Simulation summary

## an adlayer of Me-amd on Al/Rh-terminated RhAl(110), 1.01 nm² cell, Me-amd: N,N'-dimethylacetamidinate
rev-vdW-DF2 results
eΦ at an adsorbate coverage of 4.0 per nm²: 2.04 eV
Bader net charge per adsorbed species (mean) at 4.0/nm²: -0.88 e

## NiAl (Pm-3m), free-standing 0.65 nm diameter [111] nanowire, 14 atoms per repeat, as Al7Ni7
RPBE on rescaled r2SCAN geometries results
remark: this method missed its lab check on elements' work functions
WF: 4.27 eV